(1 0 0)-oriented NbWSi₄ surface (space group C2/m), d_slab = 16.1 Å | rSCAN | vacuum work function 4.41 eV
BiSbSeTe₂ (space group R3m), arsenic atom occupying a selenium lattice site (AsSe), doped with 7.69% arsenic | DFT-LDA | theoretical E_LUMO − E_HOMO 0.000 eV